With DFT-PBEsol, we obtain for BaSeS3 (P2_1/m, no. 11) a minimum nearest-neighbour distance of 2.204 Å.
With DFT-PBE, we obtain for ordered Zr0.6Ti0.4N (C2/m, no. 12) a minimum nearest-neighbour distance of 2.159 Å.
With DFT-PBE, we obtain for W3Ge2Si4 (C2/m, no. 12) a minimum nearest-neighbour distance of 2.593 Å.
Calculations on NbWSi4 (C2/m) with DFT-PBEsol yield a minimum nearest-neighbour distance of 2.624 Å.
With DFT-PBE, we obtain for Hf3Ti2N5 (C2/m) a minimum nearest-neighbour distance of 2.134 Å.
With DFT-PBEsol, we obtain for Sc4YN5 (C2/m, no. 12) a minimum nearest-neighbour distance of 2.183 Å.
With DFT-PBEsol, we obtain for FeCo4 (C2/m) a minimum nearest-neighbour distance of 2.430 Å.
Calculations on ordered Zr0.5Ti0.5Si (P2_1/m, no. 11) with DFT-PBE yield a minimum nearest-neighbour distance of 2.431 Å.
Calculations on AlTaO4 (P2/c) with DFT-PBE yield a minimum nearest-neighbour distance of 1.911 Å.
With DFT-PBE, we obtain for MgCdZn2Te4 (Cm) a minimum nearest-neighbour distance of 2.679 Å.
Calculations on ZrHfO4 (P2/c) with DFT-PBEsol yield a minimum nearest-neighbour distance of 2.048 Å.
Calculations on ordered BiSbSe0.5Te2.5 (Cm, no. 8) with DFT-PBEsol yield a minimum nearest-neighbour distance of 2.770 Å.
Calculations on ordered PbS0.8Te0.2 (C2/m, no. 12) with DFT-PBE yield a minimum nearest-neighbour distance of 2.929 Å.
With DFT-PBEsol, we obtain for M'-TaLuO4 a minimum nearest-neighbour distance of 1.876 Å.
Calculations on GaCuSeTe (Cc, no. 9) with DFT-PBEsol yield a minimum nearest-neighbour distance of 2.393 Å.
With DFT-PBEsol, we obtain for ordered AlP0.75As0.25 (Cm, no. 8) a minimum nearest-neighbour distance of 2.360 Å.
Calculations on baddeleyite-type TiO2 (P2_1/c, no. 14) with DFT-PBE yield a minimum nearest-neighbour distance of 1.875 Å.
With DFT-PBEsol, we obtain for Ni3Fe2Mn (P2/m, no. 10) a minimum nearest-neighbour distance of 2.428 Å.
With DFT-PBEsol, we obtain for NaLiTi2O4 (C2/m) a minimum nearest-neighbour distance of 2.030 Å.
With DFT-PBEsol, we obtain for Ti2WSi6 (C2/m) a minimum nearest-neighbour distance of 2.598 Å.
Calculations on InSc5N6 (C2/m, no. 12) with DFT-PBE yield a minimum nearest-neighbour distance of 2.212 Å.
Calculations on WNbCN (Cm, no. 8) with DFT (LDA) yield a minimum nearest-neighbour distance of 2.160 Å.
With DFT-PBEsol, we obtain for ordered YSc0.5In0.5N2 (C2/m, no. 12) a minimum nearest-neighbour distance of 2.293 Å.
Calculations on SnCuAg2 (P2_1/m, no. 11) with DFT-PBE yield a minimum nearest-neighbour distance of 2.746 Å.
With DFT-PBEsol, we obtain for GeSi2N4 (P2_1/m, no. 11) a minimum nearest-neighbour distance of 1.736 Å.
Calculations on Cu4AgNi (Cm, no. 8) with DFT-PBE yield a minimum nearest-neighbour distance of 2.536 Å.
With DFT-PBE, we obtain for ordered In0.25Ga0.75As (Cm, no. 8) a minimum nearest-neighbour distance of 2.469 Å.
Calculations on CaBAs (C2/m, no. 12) with DFT (r2SCAN) yield a minimum nearest-neighbour distance of 1.556 Å.
Calculations on ordered Hf0.5Ti0.5O2 (C2/m, no. 12) with DFT-PBEsol yield a minimum nearest-neighbour distance of 1.929 Å.
Calculations on BaSeS (Cc, no. 9) with DFT-PBEsol yield a minimum nearest-neighbour distance of 2.287 Å.
With DFT (LDA), we obtain for PdPTe (Cm, no. 8) a minimum nearest-neighbour distance of 2.377 Å.
Calculations on Ta5VC6 (C2/m) with DFT (LDA) yield a minimum nearest-neighbour distance of 2.136 Å.